Simulation summary

* RuAl intermetallic in Pm-3m, Cr_Al center, rich limits set by the pure elements or spontaneous vacancies, ignoring other compounds: PBEsol on r²SCAN geometries (remark: not checked against measurements) Cr impurity formation energy in the Ru-rich limit, referenced to bulk Cr -0.04 eV, Cr impurity formation energy in the Al-rich limit, referenced to bulk Cr 1.22 eV
* ZrSiO4 in I41/amd, Al on Si's site, charge +1, spin 1, about C2 symmetry, nucleus: O with 1 Si at 1.63 Å and 2 Zr at 2.15 to 2.28 Å, 2.78 Å from the atom with the most spin, mean of 2 alike: HSE06 (remark: a lower, rearranged state exists) isotropic ¹⁷O hyperfine constant A_iso -1.79 MHz, ¹⁷O anisotropic HFCC A_aniso (A∥ = A_iso + 2A_aniso) -2.31 MHz, ¹⁷O NQCC -2.54 MHz, quadrupolar asymmetry parameter ηQ 0.75, local spin population from Voronoi analysis 0.024 electrons, spin-up minus spin-down s occupation in the atom's PAW sphere 0.001 electrons
* 4H-SiC in P63mc, (As_Si–Mg_Si) defect complex, in its lowest form at each charge: r2SCAN (remark: not checked against measurements) algebraically smallest eigenvalue of Pij, the elastic dipole tensor, in the +1 charge state with EF at the valence-band edge (positive if the crystal expands) 12.8 eV, middle of the three eigenvalues of the elastic dipole P, charge state q = +1, Fermi level pinned at the VBM, P > 0 for expansion 13.1 eV, largest eigenvalue of the defect force-dipole tensor at charge +1, with the Fermi level at the valence band edge (positive when the defect expands the lattice) 14.0 eV
* rocksalt PbSe, Na_i center: HSE06 minimum Na–Se interatomic distance in charge state +1 2.77 Å